First-principles data

Compound, Symmetry, Case, Theory, Defect formation energy [eV]
La2Rh3Co2B4, Fmmm, "neutral B-on-Co antisite, 33-atom cell, from the pure elements", DFT (r2SCAN), 1.60